1. rutile TiO₂, Ga_Ti defect, charge +1, spin 1, about Cs symmetry, nucleus: Ti with 6 O at 1.84 to 2.13 Å, 2.13 Å from the atom with the most spin, mean of 2 alike: DD-PBE0 on HSE06 geometries ⁴⁷Ti Fermi contact term a_iso 1.30 MHz, A_dip(⁴⁷Ti) (A∥ = A_iso + 2A_dip) -0.09 MHz, ⁴⁷Ti quadrupolar coupling constant -14.1 MHz, spin-up minus spin-down electron count in the atom's Voronoi cell -0.022 electrons